Relaxed structures from a DFT study of interstitial O near the interface of ZrO2/SiO2 on Si(001)

They can include metastable forms and reference structures, such as a clean host or a free molecule. Learned potentials proposed many of the starting structures, and made any amorphous part.

A periodic cell (H4O131Si122Zr33, charge -2), relaxed in r2SCAN:
290
Lattice="10.8885 0 0 0 10.8885 0 1.0815 -0.3679 38.1182" pbc="T T T"
O 2.892 2.759 0.14
O 8.366 8.143 0.206
Si 4.063 3.894 0.296
Si 9.502 9.307 0.285
Si 1.633 1.761 0.44
Si 2.07 7.088 0.389
Si 4.164 9.417 0.448
Si 7.244 7.007 0.525
Si 7.549 1.841 0.593
Si 9.223 3.61 0.637
Si 0.316 8.192 1.531
Si 2.872 0.08 1.635
Si 8.528 0.062 1.729
Si 5.715 2.845 1.66
Si 3.063 5.492 1.748
Si 8.35 5.42 1.822
Si 5.683 8.228 1.78
Si 0.145 2.791 1.882
Si 4.312 1.442 2.976
Si 9.883 6.819 2.967
Si 1.579 9.555 3.028
Si 1.6 4.183 3.111
Si 7.091 9.616 3.062
Si 9.821 1.326 3.228
Si 6.951 4.156 3.194
Si 4.381 6.833 3.158
Si 8.541 8.219 4.295
Si 5.678 0.101 4.362
Si 2.976 2.774 4.409
Si 2.953 8.209 4.418
Si 0.309 -0.02 4.514
Si 8.376 2.747 4.454
Si 0.247 5.517 4.47
Si 5.682 5.524 4.582
Si 7.224 6.909 5.701
Si 4.329 9.632 5.725
Si 1.648 1.396 5.826
Si 7.014 1.406 5.804
Si 9.746 4.118 5.814
Si 1.601 6.857 5.83
Si 9.79 9.527 5.814
Si 4.276 4.12 5.857
Si 5.928 8.406 6.925
Si 8.421 0.048 7.107
Si 11.09 2.712 7.15
Si 2.978 0.017 7.185
Si 5.647 2.74 7.167
Si 2.809 5.377 7.192
Si 8.389 5.484 7.18
Si 0.221 8.162 7.19
O 5.165 7.247 7.76
Si 9.73 1.37 8.506
Si 6.982 4.105 8.53
Si 1.588 9.518 8.529
Si 7.108 9.633 8.51
Si 4.322 1.381 8.557
Si 1.498 4.047 8.554
Si 9.746 6.812 8.565
Si 4.08 6.547 8.742
Si 11.046 -0.046 9.846
Si 5.693 0.008 9.883
Si 2.934 2.745 9.877
Si 8.334 2.707 9.861
Si 11.069 5.424 9.922
Si 2.892 8.154 9.941
Si 8.342 8.166 9.881
Si 5.596 5.31 10.009
Si 1.547 1.338 11.114
Si 9.659 4.063 11.234
Si 6.956 6.79 11.241
Si 4.355 9.504 11.225
Si 7.018 1.342 11.313
Si 1.54 6.787 11.29
Si 9.683 9.508 11.289
Si 4.28 3.993 11.395
Si 2.964 0.046 12.431
Si 11.044 2.628 12.456
Si 8.309 5.442 12.596
Si 11.068 8.15 12.627
Si 8.318 -0.062 12.715
Si 5.667 2.654 12.739
Si 2.94 5.475 12.65
Si 5.663 8.151 12.662
Si 1.504 4.005 13.754
Si 1.655 9.576 13.779
Si 4.259 1.254 13.995
Si 9.768 1.299 13.959
Si 9.698 6.784 13.972
Si 6.996 4.098 14.067
Si 4.232 6.886 14.079
Si 6.987 9.453 14.182
Si 2.605 2.483 15.105
Si 10.915 5.154 15.104
Si 0.543 0.156 15.194
Si 8.713 2.947 15.219
Si 5.828 5.74 15.35
Si 3.256 8.73 15.255
Si 5.072 10.342 15.286
Si 8.217 7.818 15.492
O 1.542 1.365 15.66
O 9.828 4.058 15.729
O 7.025 6.751 15.818
H 0.82 5.79 16.181
O 3.045 3.296 16.446
O 8.156 2.175 16.554
O 11.183 10.217 16.598
H 5.353 -0.126 16.691
O 2.466 8.606 16.727
O 5.089 5.384 16.764
O 8.891 8.078 16.982
Si 1.268 9.334 17.571
O 6.467 3.546 17.948
Si 7.85 2.707 18.049
Si 2.576 3.353 17.993
O 10.016 5.896 18.019
O 1.055 3.957 18.111
Si 5.293 4.635 18.17
Si 9.765 7.487 18.225
O 11.203 8.227 18.268
O 9.216 3.457 18.543
O 2.657 1.872 18.611
O 3.809 4.182 18.679
Si 10.491 4.482 18.677
O 1.957 10.234 18.728
O 7.444 1.494 19.01
O 5.908 5.567 19.346
Si 2.066 0.728 19.574
O 8.979 7.719 19.654
O 0.567 1.237 19.959
O 6.646 10.074 20.007
O 10.724 4.743 20.248
Si 7.532 0.531 20.291
O 9.126 0.227 20.461
O 2.944 0.551 20.912
Si 6.371 5.185 20.856
Si 10.375 1.003 21.112
O 7.824 4.539 21.106
Si 9.193 7.989 21.247
Zr 5.959 8.801 21.35
O 5.296 4.134 21.502
O 6.355 6.647 21.571
O 10.396 8.931 21.569
O 7.095 1.193 21.688
O 3.265 5.723 21.77
O 10.013 2.396 21.923
Zr 9.721 4.453 21.872
O 4.106 8.209 21.932
O 9.324 6.591 22.117
O 7.858 8.586 22.064
O 2.863 3.122 22.22
O 1.522 7.623 22.25
Si 3.913 4.331 22.284
O 10.994 0.252 22.412
Si 3.004 7.152 22.465
O 5.362 10.277 22.618
Zr 3.18 1.013 22.852
O 11.295 4.799 23.204
Zr 0.666 9.198 23.182
Zr 7.578 6.635 23.396
O 2.552 9.93 23.351
Zr 6.608 0.839 23.599
O 4.952 1.967 23.625
O 1.583 1.787 23.812
O 3.876 4.544 23.944
O 6.458 5.011 23.931
O 8.851 4.869 24.004
Zr 10.42 1.519 24.051
O 8.41 2 24.073
O 3.334 7.18 24.13
O 5.877 7.619 24.11
Zr 1.85 3.8 24.235
Zr 4.417 9.205 24.22
Zr 10.423 6.01 24.822
O 11.45 7.827 24.771
O 10.63 10.588 24.846
O 8.722 7.464 24.857
O 6.229 10.138 24.965
O 3.717 0.324 25.112
Zr 7.502 3.611 25.137
Zr 5.025 5.941 25.098
O 10.968 3.091 25.337
O 6.586 1.677 25.633
O 1.377 5.47 25.559
Zr 4.507 2.215 25.764
O 2.673 3.037 26.02
O 5.591 4.036 26.09
Zr 2.125 7.315 26.136
O 3.72 8.748 26.136
O 6.691 6.301 26.441
O 3.749 6.03 26.648
O 8.572 9.787 26.619
O 9.78 6.016 26.708
Zr 6.742 -0.209 26.862
Zr 8.286 7.621 26.871
Zr 10.492 10.408 26.916
O 1.453 0.795 27.005
O 8.002 3.765 27.039
O 1.28 9.136 26.999
Zr 3.041 10.492 26.997
O 9.915 1.47 27.145
Zr 0.928 2.747 27.245
O 4.747 0.877 27.454
O 6.481 8.83 27.701
Zr 6.493 4.923 28.018
O 9.98 7.997 28.113
O 1.849 6.857 28.193
O 7.283 1.137 28.325
O 10.389 3.948 28.336
Zr 8.892 2.496 28.542
O 2.236 3.78 28.466
O 4.881 3.72 28.646
Zr 3.363 5.479 28.649
O 8.027 6.211 28.678
Zr 9.965 5.903 28.872
O 5.21 6.418 29.001
O 2.81 9.671 28.993
O 10.611 10.361 29.042
Zr 0.849 8.546 29.123
Zr 5.595 1.878 29.325
O 0.868 1.901 29.537
Zr 5.787 8.347 29.55
O 7.295 3.48 29.555
O 5.406 10.511 29.834
O 3.704 1.51 30.017
O 11.029 7.009 30.28
Zr 2.337 2.982 30.366
O 9.233 1.876 30.464
O 2.848 5.144 30.543
O 7.406 8.243 30.565
Zr 3.576 10.364 30.673
Zr 10.883 0.511 30.769
O 9.554 4.666 30.929
O 4.428 8.493 31.087
O 0.993 9.406 31.051
O 5.847 2.506 31.416
Zr 7.915 3.263 31.569
O 1.954 0.913 31.797
O 1.054 3.697 31.875
Si 7.712 8.444 32.136
O 3.529 3.414 32.235
Si 10.579 4.527 32.157
O 7.078 4.971 32.261
Zr 11.179 7.926 32.328
O 9.178 7.903 32.418
O 9.873 0.091 32.484
O 2.421 7.242 32.454
O 7.442 9.987 32.522
Si 4.845 2.621 32.694
Zr 2.524 5.205 32.659
O 7.817 1.738 32.839
O 11.229 5.856 32.797
O 3.194 9.873 32.899
O 6.52 7.618 32.961
Si 8.402 0.271 33.131
O 4.265 1.15 33.092
Si 2.75 0.517 33.179
O 4.748 5.966 33.181
Zr 4.084 7.999 33.17
O 9.775 3.634 33.286
Si 6.395 5.967 33.3
O 5.454 3.337 34.032
O 11.218 8.752 34.141
O 1.932 0.818 34.507
O 2.421 5.239 34.627
O 7.216 5.859 34.707
O 8.264 0.097 34.756
Si 9.999 3.475 34.938
O 3.411 7.651 35.026
O 11.521 2.914 35.283
O 9.271 7.502 35.44
O 8.801 2.544 35.462
O 3.497 2.578 35.519
O 9.659 4.947 35.504
Si 1.971 1.984 35.644
Si 5.125 2.833 35.566
Si 10.765 8.175 35.573
O 6.21 1.606 35.724
Si 8.505 6.093 35.683
Si 2.442 6.487 35.656
Si 7.823 1.279 35.77
O 11.826 7.014 35.953
O 5.452 3.849 36.801
O 10.823 9.269 36.8
O 1.895 1.29 37.106
O 2.898 5.919 37.107
O 7.881 6.039 37.181
O 8.174 0.82 37.267
H 10.789 3.674 37.428
H 5.905 9.633 37.365
O 4.196 7.896 38.05

A periodic cell (H4O131Si122Zr33), relaxed in r2SCAN:
290
Lattice="10.8885 0 0 0 10.8885 0 1.0815 -0.3679 38.1182" pbc="T T T"
O 2.901 2.701 0.145
O 8.337 8.105 0.219
Si 4.072 3.836 0.288
Si 9.488 9.253 0.291
Si 1.631 1.712 0.413
Si 2.02 6.998 0.387
Si 4.133 9.31 0.377
Si 7.232 6.948 0.513
Si 7.566 1.785 0.561
Si 9.25 3.556 0.593
Si 2.855 10.869 1.546
Si 5.724 2.759 1.638
Si 0.277 8.131 1.563
Si 8.517 0.009 1.734
Si 3.058 5.431 1.735
Si 8.377 5.361 1.778
Si 5.656 8.166 1.757
Si 0.154 2.747 1.868
Si 4.328 1.272 2.881
Si 9.829 6.764 3.019
Si 1.567 9.525 3.008
Si 1.617 4.129 3.099
Si 6.994 4.084 3.134
Si 4.356 6.784 3.147
Si 7.069 9.54 3.054
Si 9.826 1.285 3.206
Si 3 2.606 4.265
Si 5.664 -0.007 4.38
Si 8.437 8.145 4.39
Si 2.934 8.187 4.414
Si 8.395 2.697 4.45
Si 0.26 5.471 4.478
Si 5.721 5.458 4.5
Si 0.296 10.84 4.52
Si 4.486 3.824 5.595
Si 7.063 1.298 5.773
Si 1.645 1.396 5.806
Si 9.747 4.099 5.806
Si 7.068 6.837 5.833
Si 1.516 6.926 5.822
Si 9.749 9.507 5.814
Si 4.298 9.553 5.785
O 3.391 4.473 6.593
Si 8.397 -0.019 7.148
Si 5.755 2.639 7.135
Si 2.96 0.031 7.184
Si 0.236 2.765 7.171
Si 8.4 5.461 7.196
Si 5.659 8.203 7.167
Si 11.061 8.205 7.223
Si 2.673 5.68 7.402
Si 4.301 1.427 8.533
Si 9.718 1.395 8.505
Si 6.988 4.101 8.516
Si 1.56 9.572 8.544
Si 7.007 9.578 8.538
Si 9.707 6.842 8.593
Si 4.271 6.901 8.589
Si 1.415 4.188 8.665
Si 11.043 0.019 9.876
Si 5.661 0.067 9.901
Si 8.329 2.737 9.891
Si 2.931 2.843 9.863
Si 5.62 5.465 9.891
Si 8.33 8.212 9.928
Si 2.921 8.252 9.946
Si 10.98 5.497 10.035
Si 1.548 1.427 11.114
Si 7.003 1.389 11.326
Si 4.293 4.137 11.319
Si 9.602 4.106 11.305
Si 6.955 6.838 11.268
Si 1.55 6.866 11.289
Si 4.331 9.597 11.267
Si 9.684 9.571 11.311
Si 2.94 0.14 12.464
Si 11.037 2.689 12.489
Si 11.077 8.218 12.646
Si 8.306 -0.007 12.742
Si 5.653 2.76 12.708
Si 2.939 5.547 12.656
Si 8.273 5.492 12.666
Si 5.652 8.213 12.678
Si 1.504 4.074 13.767
Si 1.642 9.654 13.802
Si 4.256 1.351 13.994
Si 9.76 1.355 13.983
Si 9.699 6.848 13.992
Si 6.963 4.146 14.115
Si 4.226 6.951 14.098
Si 6.977 9.511 14.204
Si 2.601 2.555 15.127
Si 10.91 5.216 15.128
Si 0.534 0.224 15.227
Si 8.701 2.996 15.251
Si 3.25 8.803 15.267
Si 5.068 10.429 15.293
Si 5.808 5.801 15.383
Si 8.208 7.876 15.519
O 1.54 1.434 15.677
O 9.818 4.114 15.734
O 7.024 6.799 15.829
H 0.815 5.844 16.207
O 3.043 3.37 16.462
O 8.165 2.213 16.584
O 11.174 10.278 16.622
H 5.347 -0.034 16.695
O 2.456 8.664 16.729
O 5.064 5.463 16.795
O 8.88 8.135 17.004
Si 1.259 9.381 17.583
O 6.465 3.609 17.93
Si 2.572 3.41 18.01
O 10.005 5.947 18.029
Si 7.842 2.764 18.072
O 1.049 4.01 18.12
Si 5.287 4.688 18.186
Si 9.757 7.536 18.243
O 11.197 8.273 18.277
O 2.65 1.921 18.609
O 9.211 3.511 18.563
O 3.809 4.227 18.704
Si 10.487 4.535 18.689
O 1.958 10.275 18.734
O 7.421 1.569 19.051
O 5.915 5.614 19.358
Si 2.058 0.775 19.565
O 8.973 7.768 19.672
O 11.45 1.28 19.957
O 6.634 10.13 20.034
Si 7.52 0.59 20.318
O 10.73 4.796 20.259
O 9.113 0.279 20.485
O 2.945 0.586 20.9
Si 6.374 5.227 20.865
Si 10.378 1.042 21.118
O 7.827 4.581 21.118
Si 9.188 8.03 21.265
Zr 5.964 8.843 21.365
O 5.3 4.169 21.502
O 6.358 6.691 21.58
O 10.386 8.976 21.591
O 7.076 1.237 21.722
O 3.263 5.764 21.741
O 10.02 2.43 21.94
Zr 9.723 4.488 21.873
O 4.118 8.246 21.967
O 9.324 6.63 22.13
O 7.852 8.628 22.085
O 2.868 3.149 22.211
O 1.528 7.664 22.246
Si 3.906 4.371 22.261
O 11.022 0.29 22.407
Si 3.005 7.18 22.463
O 5.321 10.337 22.645
Zr 3.176 1.029 22.821
O 11.306 4.826 23.209
Zr 0.67 9.227 23.191
Zr 7.582 6.659 23.404
O 2.559 9.964 23.365
Zr 6.586 0.87 23.623
O 4.899 1.981 23.69
O 1.616 1.806 23.814
O 3.864 4.595 23.917
O 6.47 5.029 23.923
Zr 10.432 1.541 24.049
O 8.862 4.885 24.004
O 8.415 2.01 24.09
O 3.333 7.2 24.132
O 5.879 7.637 24.131
Zr 1.859 3.828 24.226
Zr 4.421 9.211 24.225
Zr 10.428 6.027 24.827
O 11.461 7.839 24.776
O 10.638 10.606 24.839
O 8.729 7.472 24.872
O 6.249 10.149 24.963
Zr 7.525 3.634 25.138
Zr 5.03 5.945 25.089
O 3.73 0.311 25.178
O 10.992 3.096 25.335
O 1.385 5.471 25.564
O 6.595 1.68 25.652
Zr 4.546 2.212 25.844
O 2.717 3.028 25.988
O 5.598 4.021 26.049
Zr 2.136 7.309 26.133
O 3.727 8.749 26.141
O 6.709 6.271 26.44
O 3.76 6.02 26.64
O 8.597 9.772 26.626
O 9.783 5.999 26.709
Zr 6.796 -0.231 26.864
Zr 8.298 7.595 26.887
Zr 10.517 10.41 26.914
O 1.481 0.786 26.996
O 8.008 3.748 27.045
O 1.293 9.126 27.008
Zr 3.041 10.46 27.032
O 9.934 1.464 27.141
Zr 0.943 2.738 27.241
O 4.729 0.869 27.474
O 6.484 8.822 27.695
Zr 6.507 4.905 28.023
O 9.985 7.963 28.132
O 1.872 6.848 28.193
O 7.288 1.119 28.325
O 10.407 3.929 28.33
O 2.263 3.748 28.45
Zr 8.909 2.481 28.553
O 4.914 3.641 28.58
Zr 3.36 5.463 28.64
O 8.03 6.188 28.685
Zr 9.97 5.878 28.89
O 5.214 6.378 28.997
O 2.824 9.652 29.01
O 10.623 10.343 29.03
Zr 0.85 8.523 29.135
Zr 5.618 1.857 29.364
O 0.877 1.879 29.525
O 7.309 3.458 29.564
Zr 5.786 8.319 29.553
O 5.421 10.487 29.836
O 3.722 1.49 30.034
O 11.05 6.974 30.282
Zr 2.342 2.952 30.366
O 9.246 1.855 30.464
O 2.87 5.104 30.531
O 7.403 8.198 30.559
Zr 3.599 10.341 30.693
Zr 10.893 0.486 30.77
O 9.56 4.651 30.916
O 4.441 8.467 31.092
O 0.98 9.381 31.053
O 5.854 2.487 31.422
Zr 7.928 3.243 31.583
O 1.956 0.884 31.793
O 1.057 3.679 31.863
Si 10.584 4.509 32.148
Si 7.709 8.409 32.132
O 3.527 3.382 32.239
O 7.077 4.948 32.254
Zr 11.175 7.902 32.339
O 9.176 7.869 32.412
O 9.874 0.058 32.471
O 2.424 7.216 32.455
O 7.441 9.957 32.498
Si 4.843 2.592 32.698
Zr 2.53 5.179 32.654
O 7.819 1.705 32.832
O 11.23 5.832 32.798
O 3.191 9.841 32.901
O 6.517 7.59 32.963
Si 8.402 0.234 33.115
O 4.268 1.114 33.08
Si 2.749 0.486 33.177
O 4.743 5.935 33.174
Zr 4.079 7.966 33.189
O 9.767 3.607 33.264
Si 6.39 5.938 33.295
O 5.459 3.303 34.033
O 11.208 8.728 34.149
O 1.929 0.786 34.501
O 2.413 5.187 34.619
O 8.263 0.052 34.737
O 7.207 5.822 34.702
Si 9.995 3.44 34.919
O 3.405 7.589 35.04
O 11.521 2.886 35.257
O 8.805 2.502 35.446
O 9.258 7.467 35.443
O 3.501 2.541 35.517
O 9.653 4.909 35.49
Si 1.968 1.96 35.628
Si 5.13 2.791 35.562
Si 10.754 8.137 35.574
O 6.215 1.565 35.722
Si 8.498 6.052 35.672
Si 2.421 6.427 35.655
Si 7.828 1.234 35.75
O 11.81 6.969 35.941
O 5.457 3.803 36.803
O 10.819 9.219 36.813
O 1.88 1.27 37.093
O 2.831 5.829 37.112
O 8.192 0.761 37.242
O 7.875 5.985 37.171
H 5.877 9.498 37.284
H 10.836 3.602 37.388
O 4.155 7.784 38.028

A periodic cell (H4O131Si122Zr33), relaxed in r2SCAN:
290
Lattice="10.8885 0 0 0 10.8885 0 1.0815 -0.3679 38.1182" pbc="T T T"
O 2.888 2.762 0.149
O 8.36 8.149 0.213
Si 4.061 3.897 0.285
Si 9.499 9.31 0.272
Si 1.626 1.765 0.429
Si 2.063 7.086 0.375
Si 4.155 9.42 0.421
Si 7.24 7.008 0.511
Si 7.548 1.845 0.571
Si 9.223 3.619 0.614
Si 0.311 8.195 1.519
Si 2.869 0.081 1.619
Si 5.715 2.845 1.647
Si 8.525 0.07 1.715
Si 3.061 5.497 1.736
Si 8.35 5.423 1.809
Si 5.674 8.233 1.759
Si 0.139 2.801 1.869
Si 4.313 1.44 2.96
Si 9.879 6.823 2.953
Si 1.576 9.559 3.014
Si 7.084 9.621 3.038
Si 1.597 4.188 3.095
Si 4.38 6.838 3.142
Si 9.818 1.334 3.211
Si 6.954 4.155 3.179
Si 8.533 8.225 4.284
Si 5.678 0.104 4.354
Si 2.975 2.776 4.399
Si 2.952 8.212 4.414
Si 0.305 -0.012 4.503
Si 8.377 2.751 4.454
Si 0.247 5.522 4.461
Si 5.682 5.528 4.57
Si 7.216 6.916 5.691
Si 4.329 9.636 5.72
Si 1.643 1.402 5.816
Si 7.009 1.41 5.798
Si 4.275 4.127 5.846
Si 9.748 4.127 5.809
Si 1.594 6.865 5.823
Si 9.784 9.537 5.801
Si 5.926 8.409 6.931
Si 8.418 0.057 7.114
Si 2.973 0.025 7.187
Si 0.202 2.719 7.156
Si 5.642 2.747 7.17
Si 2.811 5.389 7.193
Si 8.384 5.492 7.182
Si 0.212 8.172 7.189
O 5.182 7.25 7.783
Si 9.73 1.377 8.512
Si 6.978 4.112 8.534
Si 1.581 9.524 8.53
Si 7.105 9.64 8.515
Si 4.317 1.389 8.558
Si 1.499 4.057 8.556
Si 9.745 6.819 8.568
Si 4.083 6.553 8.748
Si 5.687 0.018 9.895
Si 11.044 -0.041 9.864
Si 2.93 2.75 9.893
Si 8.328 2.711 9.877
Si 11.065 5.431 9.933
Si 8.339 8.168 9.897
Si 5.59 5.315 10.028
Si 2.884 8.157 9.955
Si 1.542 1.345 11.132
Si 9.656 4.069 11.246
Si 4.348 9.513 11.233
Si 7.011 1.347 11.328
Si 1.533 6.79 11.305
Si 6.95 6.796 11.257
Si 9.682 9.509 11.306
Si 4.275 3.997 11.413
Si 2.961 0.055 12.455
Si 11.038 2.635 12.482
Si 8.308 5.447 12.622
Si 8.311 -0.057 12.736
Si 2.934 5.478 12.675
Si 5.659 8.159 12.681
Si 11.067 8.152 12.652
Si 5.663 2.657 12.766
Si 1.499 4.009 13.778
Si 1.652 9.581 13.798
Si 4.259 1.255 14.022
Si 9.762 1.303 13.98
Si 9.697 6.788 13.999
Si 6.993 4.101 14.091
Si 4.23 6.889 14.096
Si 6.979 9.46 14.205
Si 2.601 2.485 15.13
Si 10.914 5.16 15.136
Si 0.537 0.159 15.215
Si 8.71 2.948 15.25
Si 3.251 8.729 15.278
Si 5.07 10.345 15.321
Si 5.822 5.745 15.371
Si 8.21 7.826 15.518
O 1.538 1.367 15.68
O 9.826 4.06 15.749
O 7.022 6.754 15.832
H 0.822 5.796 16.209
O 3.04 3.31 16.461
O 8.155 2.174 16.58
O 11.172 10.21 16.608
H 5.349 -0.123 16.724
O 2.454 8.599 16.739
O 5.072 5.394 16.776
O 8.881 8.092 17.002
Si 1.257 9.329 17.584
O 6.465 3.563 17.949
Si 2.57 3.368 18.008
O 9.998 5.904 18.028
Si 7.842 2.721 18.071
O 1.048 3.97 18.118
Si 5.286 4.646 18.183
Si 9.753 7.494 18.244
O 11.195 8.227 18.286
O 2.648 1.882 18.616
O 9.212 3.466 18.563
O 3.805 4.191 18.696
Si 10.485 4.494 18.688
O 1.951 10.238 18.727
O 7.428 1.517 19.04
O 5.907 5.584 19.35
Si 2.048 0.734 19.564
O 8.969 7.734 19.672
O 11.438 1.24 19.951
O 6.627 10.098 20.037
Si 7.515 0.555 20.319
O 10.727 4.76 20.257
O 9.106 0.244 20.5
O 2.93 0.55 20.903
Si 6.369 5.204 20.859
Si 10.372 1.014 21.12
O 7.822 4.56 21.114
Si 9.186 8.005 21.263
Zr 5.957 8.817 21.371
O 5.295 4.149 21.501
O 6.351 6.667 21.574
O 10.383 8.954 21.59
O 7.066 1.216 21.715
O 3.258 5.743 21.746
O 10.016 2.407 21.936
Zr 9.717 4.465 21.871
O 4.108 8.227 21.963
O 9.323 6.606 22.13
O 7.85 8.602 22.084
O 2.863 3.129 22.209
Si 3.902 4.35 22.263
O 1.52 7.641 22.252
O 11.021 0.27 22.411
Si 2.998 7.16 22.465
O 5.316 10.318 22.646
Zr 3.167 1.011 22.821
O 11.299 4.807 23.207
Zr 0.664 9.209 23.192
Zr 7.579 6.641 23.401
O 2.553 9.944 23.369
Zr 6.58 0.856 23.618
O 4.894 1.966 23.683
O 1.611 1.793 23.817
O 3.861 4.574 23.92
O 6.464 5.014 23.924
O 8.857 4.87 24.006
Zr 10.427 1.527 24.05
O 8.41 1.997 24.087
O 3.33 7.184 24.133
O 5.874 7.624 24.122
Zr 1.852 3.815 24.226
Zr 4.416 9.197 24.225
Zr 10.424 6.014 24.825
O 11.454 7.827 24.779
O 10.632 10.595 24.843
O 8.723 7.461 24.867
O 6.24 10.14 24.965
Zr 7.52 3.622 25.139
Zr 5.024 5.933 25.089
O 3.721 0.304 25.172
O 10.986 3.084 25.337
O 6.589 1.673 25.647
O 1.38 5.46 25.562
Zr 4.539 2.207 25.833
O 2.71 3.019 25.992
O 5.593 4.013 26.055
Zr 2.13 7.301 26.135
O 3.719 8.741 26.14
O 6.701 6.271 26.439
O 3.756 6.014 26.64
O 8.588 9.77 26.622
O 9.779 5.998 26.708
Zr 6.789 -0.228 26.863
Zr 8.294 7.594 26.881
Zr 10.509 10.405 26.918
O 1.472 0.783 26.999
O 8.003 3.748 27.045
O 1.289 9.124 27.005
Zr 3.034 10.458 27.026
O 9.926 1.461 27.144
Zr 0.939 2.735 27.246
O 4.72 0.875 27.469
O 6.475 8.825 27.692
Zr 6.503 4.909 28.025
O 9.983 7.969 28.123
O 1.865 6.846 28.192
O 7.279 1.124 28.324
O 10.401 3.931 28.331
O 2.258 3.752 28.452
Zr 8.904 2.483 28.553
O 4.909 3.655 28.592
Zr 3.36 5.464 28.644
O 8.029 6.193 28.683
Zr 9.969 5.883 28.887
O 5.213 6.387 28.998
O 2.822 9.654 29.004
O 10.618 10.345 29.035
Zr 0.85 8.528 29.132
Zr 5.611 1.862 29.366
O 0.873 1.883 29.527
O 7.307 3.464 29.564
Zr 5.784 8.329 29.551
O 5.413 10.5 29.835
O 3.715 1.5 30.035
O 11.044 6.984 30.28
Zr 2.336 2.962 30.371
O 9.241 1.861 30.466
O 2.86 5.115 30.533
O 7.404 8.224 30.557
Zr 3.587 10.352 30.688
Zr 10.888 0.493 30.773
O 9.561 4.659 30.917
O 4.435 8.48 31.085
O 0.988 9.392 31.05
O 5.851 2.498 31.424
Zr 7.926 3.255 31.583
O 1.952 0.9 31.797
O 1.056 3.688 31.87
Si 7.712 8.427 32.13
O 3.527 3.398 32.238
Si 10.583 4.521 32.151
O 7.078 4.96 32.257
Zr 11.179 7.912 32.334
O 2.427 7.228 32.448
O 9.178 7.885 32.408
O 9.875 0.074 32.48
O 7.444 9.972 32.51
Si 4.842 2.608 32.7
Zr 2.53 5.194 32.66
O 7.819 1.721 32.836
O 11.231 5.845 32.798
O 3.192 9.86 32.894
O 6.518 7.604 32.954
Si 8.402 0.252 33.126
O 4.265 1.134 33.09
Si 2.748 0.503 33.181
O 4.745 5.952 33.178
Zr 4.086 7.985 33.175
O 9.767 3.624 33.27
Si 6.393 5.954 33.296
O 5.455 3.328 34.031
O 11.221 8.743 34.139
O 1.93 0.804 34.507
O 2.415 5.226 34.626
O 7.213 5.848 34.703
O 8.259 0.08 34.75
Si 9.994 3.464 34.925
O 3.408 7.637 35.026
O 11.517 2.905 35.271
O 8.797 2.533 35.45
O 9.27 7.494 35.436
O 3.495 2.57 35.517
O 9.657 4.936 35.492
Si 1.966 1.979 35.635
Si 5.123 2.823 35.562
Si 10.763 8.167 35.569
O 6.207 1.595 35.724
Si 8.505 6.083 35.672
Si 2.436 6.475 35.652
Si 7.819 1.267 35.756
O 11.823 7.008 35.958
O 5.45 3.843 36.795
O 10.818 9.267 36.792
O 1.887 1.292 37.103
O 2.893 5.905 37.103
O 7.885 6.031 37.173
O 8.175 0.812 37.256
H 5.894 9.636 37.339
H 10.799 3.686 37.41
O 4.184 7.897 38.04
